First-principles data

r²SCAN+rVV10 gives Gd2YTe4 in P2/m, #10 a calculated band gap of 0.00 eV.
HSE gives CaBe2P2 in P-3m1 a calculated band gap of 1.38 eV.
HSE predicts that MnCmOTe2 in C2/m, #12 has a calculated band gap of 0.00 eV.
HSE gives FeAs2O4 in P42/mbc a calculated band gap of 2.83 eV.